An O atom (bonded to 1 In and 2 Ga; 2.29 Å from the defect) at interstitial H (charge +1; as a hydroxyl; nearest metals Ga at 2.3 Å, In at 2.5 Å, Ga at 2.5 Å, Zn at 2.6 Å and Ga at 2.7 Å) in amorphous phase of InGaZnO4 (270 K/ps quench) was studied in HSE06 on r²SCAN geometries (remark: such values missed their lab check; a learned potential made the glass), where its quadrupole coupling C_Q of ¹⁷O equals 5.76 MHz.